{"compound": "rock-salt CaO with 1 Be for Ca in 16 formula units", "system": "stress-free, space group R3m, pseudocubic axes a ≤ b ≤ c", "method": "PBEsol on r2SCAN+rVV10 geometries", "remark": "not checked against measurements", "average BEC of Ca along a [e]": 2.34, "average Z*bb(Ca) [e]": 2.34, "average Born effective charge of Ca along the c axis [e]": 2.34, "average BEC of Be along a [e]": 1.76, "average Z*bb(Be) [e]": 1.76, "average Born effective charge of Be along the c axis [e]": 1.76}